Computed values

Pd5Zn (C2/m, no. 12)
functional: PET-OMat-S (machine-learned potential)
energy of formation: -0.24 eV/atom

Hf4Ni4TlInSb2 (I-4)
functional: r2SCAN
energy of formation: -0.59 eV/atom

VRe2 (Fd-3m)
functional: r2SCAN
remark: doubtful
energy of formation: 0.11 eV/atom

In4Sb3Se (Pmm2, no. 25)
functional: PBEsol
energy of formation: -0.08 eV/atom

CaPd5 (F-43m, no. 216)
functional: r2SCAN
energy of formation: -0.34 eV/atom

HfV2SnS8 (P2/m, no. 10)
functional: HSE06+D3(BJ)
remark: doubtful: the cell isn't fully relaxed
energy of formation: -1.11 eV/atom

Sc4PtNi2Ga (R-3m, no. 166)
functional: r2SCAN
energy of formation: -0.76 eV/atom

Bi3InSe6 (R-3m), R-3m order with 17% unlike pairs
functional: optPBE-vdW
remark: doubtful: it includes the strain energy of another functional's geometry
energy of formation: -0.41 eV/atom